First-principles data

Ti₃TaSn₂ (101̄0) surface (P3̄m1), 16.1 Å thin film
functional: r²SCAN+SOC
work function Φ: 4.22 eV

Ta₃WMo (001) surface (C2/m), 11.1 Å thin film
functional: r²SCAN
work function Φ: 4.07 eV

Pd₄P (001) surface (I4₁/a), 5.6 Å thin film
functional: r²SCAN
work function Φ: 4.62 eV

Zr₆AlO (112̄0) surface (R3̄), 8.4 Å thin film
functional: PBEsol
work function Φ: 3.62 eV